r2SCAN+rVV10 predicts that F3NbO in Cmcm has a cell volume per atom of 12.8 Å3/atom. HSE predicts that double perovskite AlO6SbSr2 has a calculated smallest direct gap of 4.25 eV, a calculated density of 5.97 g/cc and an E_hull (compound itself excluded from the hull) of -3 meV per atom. r²SCAN predicts that K2Pb2Se3 in I213 has a calculated band-gap energy of 1.63 eV. HSE gives kieserite-type ZnSeO4·H2O a calculated band-gap energy of 5.14 eV. linear response in PBEsol gives Al2BaCaSi2 in P-6m2 a total EPC strength of 0.47. r²SCAN predicts that Al3B8Mo in R-3m has an absorption length at 30.4 nm (TDDFT) of 28.9 nm, an absorption length at 58.4 nm (TDDFT) of 11.6 nm, a TDDFT reflectance at 30.4 nm of 0.70 % and a TDDFT reflectance at 58.4 nm of 32.8 %. r2SCAN+rVV10 predicts that AlB2Be in Cmcm has a calculated density of 2.89 g/cc, a cohesion energy of 5.05 eV atom⁻¹ and a N(E_F) of 0.165 per eV per atom. optB86b-vdW predicts that CdI2 in P42/nmc has a ΔE_f of -0.55 eV atom⁻¹. In experiments on CdI2 (phase not stated), the formation enthalpy is -203 kJ/mol (298 K). GGA-PBE predicts that AcSi2Tc2 in I4/mmm has a cell volume per atom of 19.5 Å3/atom. GW (G₀W₀@r2SCAN) gives GeAsSe in C2/m (start: r²SCAN) a calculated band-gap energy of 1.75 eV. r2SCAN+rVV10 gives β-GaO(OH) in Pmn21 an ε(0) of 11.7. r²SCAN predicts that Heusler Pd2HfAl in Fm-3m has a ΔE_f of -0.83 eV atom⁻¹. G₀W₀@r2SCAN (with r2SCAN's spin-orbit coupling added) predicts that CClO3Y in P-6m2 has a calculated minimum direct band gap (G0W0+SOC) of 8.02 eV and a calculated difference between the direct and fundamental band gaps (G0W0+SOC) of 0.00 eV. r²SCAN predicts that CdRbScTe3 in R-3m has a calculated density of 4.97 g/cc, an E_hull (compound itself excluded from the hull) of 24 meV per atom and a cohesion energy of 3.26 eV atom⁻¹. HSE06 with spin-orbit coupling gives KP7 in P21/m a calculated band-gap energy of 2.15 eV. r2SCAN+rVV10 predicts that BF6KNa2 in I-4m2 has a ΔE_f of -3.05 eV atom⁻¹. PBE, from the optical spectrum gives Hg2InLi2 in I4mm (wavelength: 250, thickness: 10) a free-carrier plasma frequency ω_p of 7.18 eV. r2SCAN with independent particles and G0W0's gap gives InLaO2 in R-3m a high-frequency dielectric constant ε_∞ in the independent-particle approximation of 6.59. r²SCAN gives Ag2O4W in Cc a ΔE_f of -1.37 eV atom⁻¹. As measured, Ag2O4W (phase not stated) has a formation enthalpy of -221.2 kcal/mol (298 K). r2SCAN+rVV10 predicts that AcBiI in Cmcm has a smallest principal plasma frequency of 0.30 eV, a maximum plasma frequency over all directions of 5.78 eV, an rms Fermi velocity of 12.05 10⁵ m/s, a ρ_0λ of 63.2 10⁻¹⁶ Ω m², a ρλ along the best axis of 22.2 10⁻¹⁶ Ω m² and a signed spin polarisation of the current (majority +, minority −) of 0.0 %. r2SCAN+rVV10 predicts that B2F7Ga in P1 has a calculated density of 2.82 g/cc and an E_hull (compound itself excluded from the hull) of 16 meV per atom. r²SCAN gives PtSnSe in Pca21 a cell volume per atom of 21.0 Å3/atom. HSE predicts that CuGaI4 in I-4 has a calculated smallest direct gap of 2.91 eV. r2SCAN+rVV10 gives CuSeTl in P4/nmm a cell volume per atom of 22.3 Å3/atom.